DFT results

Task: estimate the GGA-PBEsol result for cubic NbOsP (space group F-43m, no. 216).
Answer: bulk modulus 227 GPa

Q: What does PET-OMAD-S (machine-learned potential) give for rhombohedral TaNb$_2$B$_6$ (space group R-3m, no. 166)?
A: The bulk modulus is 258 GPa.

Q: What does GGA-PBEsol give for Sc2MnNi2Sn (space group P-3m1)?
A: The bulk modulus is 85 GPa.

Task: estimate the PET-OMat-S+D3(BJ) (machine-learned potential) result for NaCd2AlS4 (space group I-42m).
Answer: bulk modulus 48 GPa